Simulation summary

RhCoZnGa [F-43m], neutral Ga vacancy, 32-site supercell, all Δμ = 0 relative to the elemental phases / r²SCAN (remark: doubtful) / energy of formation: 3.46 eV
delafossite AgInO<sub>2</sub> [R-3m], Bi substitutional on Ag, 1 in every 7 substituted / rev-vdW-DF2 (remark: doubtful: the moment doesn't fit the electron count, so bands are partly filled on this k-mesh) / cell spin magnetic moment: 1.481 μB / maximum site-projected spin moment: 0.404 μB